amorphous InGaZnO4 of low density (5.53 g/cm³), O atom (bonded to 3 In and 1 Zn; 3.99 Å from the defect) at an O vacancy holding one H (charge +1; as H on metal; the missing O was bonded to 3 Ga and 1 Zn; nearest metals Ga at 2.1 Å, Zn at 2.2 Å, Ga at 2.4 Å, Ga at 2.5 Å and Ga at 3.1 Å) | LAK on r2SCAN geometries (remark: such values missed their lab check; a learned potential made the glass; the structure isn't a minimum in HSE06) | nuclear quadrupole coupling constant C_Q of ¹⁷O -2.39 MHz